DFT results

Calculations on Ti2BC (Amm2) with DFT (LDA) yield a density of states within about 0.2 eV of the Fermi level of 0.387 states/eV per atom and a mean Fermi velocity of 4.065 10⁵ m/s.

Calculations on Ag2VPO6 (C2/m) ((010) plane strained biaxially by +2%) with DD-r2SCANH yield a calculated smallest direct gap of 4.163 eV.

Calculations on InGaS2 (R3m) (+0.5% strain applied along the [0001] axis) with rVV10 (remark: without LO-TO splitting) yield a highest zone-center phonon frequency of 317 cm⁻¹.

With HSE12s, we obtain for CrAlF6 (R-3) an elastic Debye temperature of 560.0 K.

Calculations on MnCu2SiS4 (Pmn21) with DFT-HSE06 yield a volume of 18.9 Å³ per atom.

With DFT-HSE06, we obtain for Al5P3Sb2 (I-4m2) a calculated smallest direct gap of 1.534 eV.

With DFT (LDA), we obtain for InAl4P5 (I-4) a hole mass (harmonic mean over directions) of 0.317 m_e.

With DFT-HSE06, we obtain for Cs2MgIBr3 (Immm) (remark: doubtful: it includes the strain energy of another functional's geometry) an energy of mixing from Cs2MgBr4 and Cs2MgI4 in the I4/mmm structure of 25.94 meV/atom.